r2SCAN+rVV10 gives LuWN3 (Pmc21) a mean atomic volume of 11.6 Å³/atom.